DFT results

rhombohedral CaSr₂AsPO₈ [R3m]
functional: GGA-PBEsol
remark: doubtful: the cell and its end members may not have kept one structure
energy of mixing ΔE_mix (reference states: Sr₂CaP₂O₈ and Sr₂CaAs₂O₈, both in space group R3̄m): 9.523 meV/atom